{"compound": "tetragonal holmium oxide chloride (HoOCl)", "space_group": "P4/nmm, no. 129", "method": "DFT (r2SCAN)", "remark": "without LO-TO splitting", "highest-frequency Γ mode without LO–TO splitting [cm-1]": 544}
{"compound": "Cu2MoO4", "space_group": "Fd-3m", "method": "DFT (r2SCAN)", "remark": "without LO-TO splitting", "highest-frequency Γ mode without LO–TO splitting [cm-1]": 738}
{"compound": "Al(OH)2I·2H2O", "space_group": "C2/c", "method": "r²SCAN+rVV10", "remark": "without LO-TO splitting", "highest-frequency Γ mode without LO–TO splitting [cm-1]": 3734}
{"compound": "maricite-type sodium nickel orthophosphate", "method": "r²SCAN+U", "remark": "without LO-TO splitting", "highest-frequency Γ mode without LO–TO splitting [cm-1]": 1129}